DFT results

Within optB88-vdW//rev-vdW-DF2, the dissociation of adsorbed HI into adsorbed H and I on Ru(0001) with 11.8 preadsorbed O atoms per nm² (surface cell area 1.02 nm²) (remark: the same calculation in rev-vdW-DF2 missed its lab check on clean surfaces' barriers; any barrier to entering the layer is left out; the saddle is mainly another motion than the bond's breaking) is found to have an apparent activation barrier, referenced to the gas-phase reactant of -0.34 eV. SiH3N(CH3)2* dissociation to SiH2N(CH3)2* and H* on the Co/Si-terminated CoSi(100) surface at a preadsorbed Co coverage of 20.5 nm⁻² (surface cell area 1.17 nm²) was studied in r2SCAN+rVV10//rev-vdW-DF2 (remark: the same calculation in rev-vdW-DF2 missed its lab check on clean surfaces' barriers; the energy of spin polarization is rev-vdW-DF2's; the slab's lower magnetic state isn't used; a reactant or product has no intact minimum), where its apparent activation barrier, referenced to the gas-phase reactant equals -2.59 eV. Within RPBE//rev-vdW-DF2, CH3OH* → CH3O* + H* on Ir(211) already carrying 1.8 × 10¹⁴ CH2CHCH2/cm² (surface cell area 1.09 nm²) (remark: any barrier to entering the layer is left out) is found to have an apparent activation barrier, referenced to the gas-phase reactant of 0.46 eV. Within RPBE//rev-vdW-DF2, the reaction Rh(EtCp)(cod)* → Rh(cyclo[C(CHCH3)CHCHCHCH])(cod)* + H* on Rh(211) (cod: 1,5-cyclooctadiene) is found to have an apparent activation barrier, referenced to the gas-phase reactant of 1.03 eV. Within RPBE//rev-vdW-DF2, the reaction HCOOH* → CHOH* + O* on Mo(110) precovered with 2.7 CH2CHCH2 per nm² (1.12 nm² cell) (remark: any barrier to entering the layer is left out) is found to have an apparent activation barrier, referenced to the gas-phase reactant of 0.07 eV. the reaction AlI3* → AlI2* + I* on Al-terminated θ-CuAl2(001) precovered with 2.2 acac per nm² (1.83 nm² cell, acac: acetylacetonate) was studied in r2SCAN+rVV10//rev-vdW-DF2 (remark: the same calculation in rev-vdW-DF2 missed its lab check on clean surfaces' barriers; the layer has a lower arrangement that the search missed; the surface itself rearranges; the layer rearranges into a higher form than its reference, and a lower one may exist), where its apparent activation barrier, referenced to the gas-phase reactant equals -1.13 eV. the reaction Ru(C6H6)(chd)* → Ru(cyclo[CH2CHCHCHCHCH])(C6H6)* + H* on Al-terminated RuAl(100) precovered with 1.2 chd per nm² (1.61 nm² cell, chd: 1,3-cyclohexadiene) was studied in RPBE//rev-vdW-DF2, where its apparent activation barrier, referenced to the gas-phase reactant equals 1.95 eV and its transition-state destabilisation relative to the clean surface, both energies referenced to the gas (positive = less stable) equals 0.61 eV. SiHCl3* → SiHCl2* + Cl* on Si-terminated C54-TiSi2(111) with preadsorbed CH3 at 8.8 nm⁻² (surface cell area 1.36 nm²) was studied in RPBE//rev-vdW-DF2 (remark: the surface itself rearranges; the layer rearranges into a higher form than its reference, and a lower one may exist; may include a further rebuilding of the surface; a lower path may have been missed), where its apparent activation barrier, referenced to the gas-phase reactant equals 3.31 eV. Within RPBE//rev-vdW-DF2, the reaction SiH3CH3* → CH3* + SiH3* on Ni/Si-terminated NiSi(111) precovered with 1.9 Me-amd per nm² (1.54 nm² cell, Me-amd: N,N'-dimethylacetamidinate) (remark: the barrier may be too high, as the path starts above the reactants' lowest state; the layer rearranges into a higher form than its reference, and a lower one may exist; the search may have missed a lower arrangement of the layer; only an estimate, as no saddle converged) is found to have an apparent activation barrier, referenced to the gas-phase reactant of 1.90 eV.